| Compound | Space group | System | Functional | Remark | Result |
|---|---|---|---|---|---|
| Fe4Ni5Al10 | R-3m | neutral Fe vacancy, Fe-rich | r2SCAN | - | ΔE$_{f}$ 0.25 eV |
| Zr$_{5}$O$_{2}$(100) slab | C2/c | - | r2SCAN | - | WF 3.31 eV |
| Ta$_{4}$Zr$_{2}$C$_{5}$ | C2/m | - | r2SCAN | - | G 154 GPa; Young's modulus E 385 GPa |
| Gd7Cu16ZnO32 | P1 | - | r2SCAN+U | the magnetic order is undecided | spontaneous magnetization 0.11 T |
| SnHfRh$_{2}$(111) slab | I4/mmm | - | r2SCAN | - | surface energy σ 1.72 J/m² |
| NiBa$_{6}$Ge$_{14}$Si$_{9}$O$_{54}$ | P3 | - | HSE06 | - | calculated electronic band gap 3.24 eV |
| ordered Mg$_{0.8}$Zn$_{0.2}$O | Cmcm | - | HSE06 | - | smallest HSE06 direct gap between the first and second conduction bands near the band edge (up to 5 eV) 1.61 eV |
| BiHf | P4/nmm | - | optB86b-vdW | - | mean atomic volume 25.6 Å^3/atom |